Calculated properties

InSc2N3 in P-3m1, -3.6% biaxial strain parallel to (0001), zero out-of-plane strain by DFT (PBEsol) -> E_strain 53.65 meV per atom, average in-plane stress (tensile positive) -21.93 GPa
Al2Se5 in I4/m, (001) biaxial strain, ε = +0.5% by DFT (r2SCAN) -> E_strain 0.149 meV per atom, average in-plane stress (tensile positive) 0.190 GPa
Sr4As2ClBr in P2/m, (100) biaxial strain, ε = -1% by DFT (PBEsol) -> E_strain 1.296 meV per atom, average in-plane stress (tensile positive) -0.676 GPa
CaAl2O4 in P21/m, -2.4% uniaxial strain along [100] by PET-OMat-S (machine-learned potential) -> E_strain 7.359 meV per atom, axial stress under uniaxial loading (tensile positive) -9.371 GPa
YRbS2 in P6_3/mmc, (10-10) biaxial strain, ε = +1.5% by DFT (PBEsol) -> E_strain 3.357 meV per atom, average in-plane stress (tensile positive) 1.331 GPa
nitrogen in P6_3/mmc, +3% [11-20] uniaxial strain by BEEF-vdW -> E_strain 0.476 meV per atom, axial stress under uniaxial loading (tensile positive) 0.103 GPa
CsRbGeCl4 in I4mm, +2% uniaxial strain along [110] by DFT (r2SCAN) -> E_strain 0.951 meV per atom, axial stress under uniaxial loading (tensile positive) 0.459 GPa
ZnAg2SiSSe3 in Cm, -2.4% biaxial strain parallel to (100), zero out-of-plane strain by DFT (PBEsol) -> E_strain 12.22 meV per atom, average in-plane stress (tensile positive) -3.648 GPa
Al2NiMo in Fm-3m, (001) biaxial strain, ε = +3% by DFT (LDA) (remark: doubtful) -> E_strain 16.26 meV per atom
K2Ag2ThS4 in C2/m, +1.6% uniaxial strain along [100], other dimensions held by SevenNet-0 (machine-learned potential) -> E_strain 1.226 meV per atom, axial stress under uniaxial loading (tensile positive) 0.944 GPa
LiNbO3-type zinc metagermanate, sheared by +1.8% between the [1-100] and [11-20] axes by rigid-ion Morse (force field) -> E_strain 1.259 meV per atom, tangential stress 2.366 GPa
AlInN2 in R3m, (10-10) biaxial strain, ε = +0.8% by PBEsol+D3 -> E_strain 1.540 meV per atom, average in-plane stress (tensile positive) 2.387 GPa
zinc-blende mercury selenide in F-43m, -3% biaxial strain parallel to (111), zero out-of-plane strain by hybrid DFT (HSE06) -> E_strain 20.82 meV per atom, average in-plane stress (tensile positive) -3.876 GPa
zinc-blende gallium nitride, (110) biaxial strain, ε = +1.2% by DFT (LDA) -> E_strain 4.062 meV per atom, average in-plane stress (tensile positive) 4.808 GPa
MgTa2O6 in P42/mnm, -1.6% uniaxial strain along [110] by rMS-RPBEl -> E_strain 3.489 meV per atom, axial stress under uniaxial loading (tensile positive) -5.674 GPa
zinc sulfide in P3m1, (10-10) biaxial strain, ε = -1.5% by Stillinger-Weber (force field) -> E_strain 3.048 meV per atom, average in-plane stress (tensile positive) -1.784 GPa
YMn2Ga2C in P4/mmm, -3% uniaxial strain along [100] by MACE-MPA-0 (machine-learned potential) -> E_strain 8.760 meV per atom, axial stress under uniaxial loading (tensile positive) -6.461 GPa
Mg3BN3 in P4/mmm, -1.5% biaxial strain in the (001) plane by DFT (r2SCAN) -> E_strain 4.577 meV per atom, average in-plane stress (tensile positive) -4.732 GPa
RbAg3Te2 in P-3m1, +1.6% biaxial strain in the (0001) plane, other dimensions held by rMS-RPBEl -> E_strain 1.186 meV per atom, average in-plane stress (tensile positive) 0.318 GPa
Hg2Cd4S4TeSe in P1, +4.5% biaxial strain parallel to (001), zero out-of-plane strain by MACE-MPA-0 (machine-learned potential) -> E_strain 31.72 meV per atom, average in-plane stress (tensile positive) 3.569 GPa
YSc2In2N5 in Cm, +3% biaxial strain in the (001) plane by MACE-MPA-0 (machine-learned potential) -> E_strain 21.49 meV per atom, average in-plane stress (tensile positive) 8.380 GPa
GaAl3P2Bi2 in R3m, -1.5% biaxial strain in the (0001) plane by DFT (r2SCAN) -> E_strain 4.929 meV per atom, average in-plane stress (tensile positive) -2.081 GPa
GaAl2InAs2Sb2 in Pm, (010) biaxial strain, ε = +0.75% by MS0 -> E_strain 1.277 meV per atom, average in-plane stress (tensile positive) 0.991 GPa
FeVF6 in R-3, +2% biaxial strain parallel to (0001), zero out-of-plane strain by hybrid DFT (HSE06) (remark: doubtful: the cell's symmetry or starting geometry may have kept it from a lower structure) -> E_strain 8.667 meV per atom, average in-plane stress (tensile positive) -3.527 GPa
ZnMg3O4 in C2/m, (010) biaxial strain, ε = +1.6% by DFT (r2SCAN) -> E_strain 5.486 meV per atom, average in-plane stress (tensile positive) 5.936 GPa
CoNi2 in I4/mmm, -0.5% biaxial strain in the (001) plane by SevenNet-0 (machine-learned potential) -> E_strain 0.348 meV per atom, average in-plane stress (tensile positive) -1.056 GPa
indium nitride, (10-10) biaxial strain, ε = -4.5% by GFN1-xTB (tight binding) -> E_strain 28.89 meV per atom, average in-plane stress (tensile positive) -6.034 GPa
Ca2SrBaP2O in I4mm, +1% strain along the [001] axis, no transverse cell relaxation by DFT (r2SCAN) -> E_strain 0.694 meV per atom, axial stress under uniaxial loading (tensile positive) 0.881 GPa
Zn4CdTe5 in P3m1, (0001) biaxial strain, ε = +1% by bond-order (force field) -> E_strain 1.425 meV per atom, average in-plane stress (tensile positive) 0.778 GPa
Zn2CdS2Se in C222, (001) biaxial strain, ε = +1% by DFT (PBEsol) -> E_strain 1.308 meV per atom, average in-plane stress (tensile positive) 1.053 GPa
FrRbAg2Te2 in P-3m1, +3.38% shear strain between [11-20] and [1-100] by PET-MAD-S 1.6 (machine-learned potential) -> E_strain 1.818 meV per atom, tangential stress 0.472 GPa
ScZrCoZn in P4mm, +4.5% shear strain between [001] and [100] by PET-OMat-S (machine-learned potential) -> E_strain 4.308 meV per atom, tangential stress 1.794 GPa